Calculated properties

Crystal, System, Theory, Remark, Initial-state Ga 1s core-level shift (CLS) from the mean Ga binding energy in the defect-free film [eV], Initial-state Ga 1s core-level binding energy shift relative to the same atom in the defect-free structure [eV]
amorphous Ga2O3, "Ga atom (neighbours O at 1.83, 1.84 and 1.94 Å; H at 1.54 Å; nearest metal Ga at 2.91 Å; 1.54 Å from the defect) at interstitial H (charge -1; as H on metal; nearest metals Ga at 1.5 Å, Ga at 2.6 Å, Ga at 3.4 Å, Ga at 3.4 Å and Ga at 3.5 Å)", DFT-r2SCAN, "not checked against measurements; a learned potential made the glass; usually not the lowest form at this charge; without the cell's charged background, about 0.2 eV higher per unit of positive charge; with the core hole its sign may differ", -0.73, -0.75